Simulation summary

Task: estimate the r²SCAN-D4//ωB97X-D3(BJ) result for the gas-phase dissociative electron attachment e⁻ + HfPhCl3 → HfCl3⁻ + Ph (remark: not checked against measurements).
Answer: 0 K thermochemical limit for the reaction 2.52 eV